Calculated properties

compound, space group, system, theory, result
intermetallic Y5Ni2In4, #55, -, r2SCAN, electric field gradient V_zz at Ni 5.81 ×10²¹ V/m²; electric field gradient asymmetry η at the nickel nucleus 0.36; absolute value of eQV_zz/h at the nickel nucleus 22.8 MHz; highest Ni NQR frequency 11.6 MHz
intermetallic Sr2Cu4InSn3, #115, -, r2SCAN, Sn 5s orbital occupancy per atom 1.6; barycentre of the filled part of the Sn 5s band referenced to the Fermi energy -7.44 eV; Sn 5p orbital occupancy per atom 3.4; barycentre of the filled part of the Sn 5p band referenced to the Fermi energy -2.52 eV
Ba2Np3S8, C2/m, -, r2SCAN+rVV10, calculated electronic band gap 0.97 eV
CuMn4PaS8 (copper manganese protactinium sulfide), #160, -, r2SCAN, E_form -1.11 eV per atom
ErCo3B2 (erbium cobalt boride), #191, -, r2SCAN, product of resistivity and electron mean free path along the least favourable axis 25.4 ×10⁻¹⁶ Ω m²; degree of transport spin polarisation 20 %
intermetallic LaMg2Ga2, #139, -, r2SCAN, orbital-resolved DOS at E_F for La 5d (eV⁻¹ per La atom) 0.71; orbital-resolved DOS at E_F for La 4f (eV⁻¹ per La atom) 0.061; orbital-resolved DOS at E_F for Ga 4s (eV⁻¹ per Ga atom) 0.015; orbital-resolved DOS at E_F for Ga 4p (eV⁻¹ per Ga atom) 0.33
intermetallic AgAu3Al2, #12, -, r2SCAN, volume 17.1 Å³/atom
La2CuAgSi2 (lanthanum copper silver silicide), #187, -, r2SCAN, product of resistivity and electron mean free path along the least favourable axis 182 ×10⁻¹⁶ Ω m²
intermetallic MgPd6Pt, #123, -, r2SCAN, calculated electronic band gap 0.00 eV
LiAcAgGe2 (lithium actinium silver germanide), #119, -, r2SCAN, unscreened plasma frequency 4.00 eV; Fermi velocity v_F (rms) 7.02 ×10⁵ m/s; resistivity–mean free path product (ρλ) 22.5 ×10⁻¹⁶ Ω m²; minimum plasma energy ħω_p 3.76 eV; maximum plasma energy ħω_p 4.12 eV; product of bulk resistivity and mean free path (ρ_0λ) along the optimal axis 21.4 ×10⁻¹⁶ Ω m²
RbTlCdO2 (rubidium thallium cadmium oxide), #12, -, r2SCAN+rVV10, density of states effective mass for electrons 0.82 m_e; effective density of states in the conduction band at 300 K 1.9e+19 per cm³; energy separation to the next conduction band 0.89 eV; hole effective mass 2.3 m_e; m_h* (DOS) 4.6 m_e; effective valence band density of states (300 K) 2.5e+20 per cm³
PtAg4Zn5, P4/mmm, -, r2SCAN, unscreened plasma frequency 7.99 eV; Fermi velocity v_F (rms) 12.7 ×10⁵ m/s; resistivity–mean free path product (ρλ) 10.1 ×10⁻¹⁶ Ω m²; minimum plasma energy ħω_p 7.76 eV; maximum plasma energy ħω_p 8.43 eV; product of bulk resistivity and mean free path (ρ_0λ) along the optimal axis 10.1 ×10⁻¹⁶ Ω m²
Cs3La2PaS6 (cesium lanthanum protactinium sulfide), #12, -, r2SCAN+rVV10, density of states at the Fermi energy including spin-orbit interaction 0.56 per eV per atom
Na3HoCl6 (sodium holmium chloride), #14, -, r2SCAN+rVV10, second-order elastic constant C11 35.4 GPa; second-order elastic constant C12 19.8 GPa; second-order elastic constant C13 14.5 GPa; second-order elastic constant C22 53.8 GPa; second-order elastic constant C23 16.4 GPa; second-order elastic constant C33 42.0 GPa
C30H36Br2N2O4, #2, -, r2SCAN+rVV10, E_form -0.20 eV per atom
intermetallic Mn3Ga, #139, -, r2SCAN, mean Bader atomic volume of manganese 13.6 Å³; mean Bader atomic volume of gallium 16.9 Å³
GeI3Br4, #38, -, r2SCAN+rVV10, CIELAB lightness L* 50; CIELAB a* 15; CIE b* -9; chroma in the CIE L*a*b* colour space 17
orthorhombic BaSi2O5, -, -, r2SCAN, energy separation ΔE to the next valence band 0.00 eV
intermetallic Ca8Ga2Sn, #12, -, r2SCAN, density of states at the Fermi level 0.40 per eV per atom
Tl3Dy2AcTe6, C2/m, -, r2SCAN+rVV10, energy separation ΔE to the next valence band 0.88 eV
intermetallic Y3CoSn3, #12, -, r2SCAN, mean Bader atomic volume of yttrium 17.6 Å³; mean Bader atomic volume of cobalt 19.9 Å³; mean Bader atomic volume of tin 33.5 Å³
NbHf3C2As2, #156, -, r2SCAN, ε_2^inter(3 eV) 12; ε_2^inter(5 eV) 10
intermetallic Ta2Fe, #164, -, r2SCAN, volume 15.7 Å³/atom
GdI3O9, #14, 155Gd Mössbauer parameters, r2SCAN, Gd isomer shift relative to the SmPd3 source 0.60 mm/s; Gd quadrupole interaction eQV_zz -4.33 mm/s; electric field gradient V_zz at Gd -9.83 ×10²¹ V/m²; electric field gradient asymmetry η at the gadolinium nucleus 0.93